Calculated properties

When SF4 adsorbed on hydroxylated monoclinic HfO2(-111), with 2.3 terminal OH and 2.3 bridging OH per nm² (coverage 0.76 per nm², intact) is calculated with r2SCAN+rVV10 (remark: partly dissociated, with a bond stretched by over 18%; at best metastable, as a reacted form is lower in r2SCAN+rVV10), the min. d(F–Hf), adsorbate F to surface Hf is 2.09 Å, the min. d(S–O), adsorbate S to surface O is 2.04 Å and the maximum change in S–F bond length upon adsorption is 0.440 Å.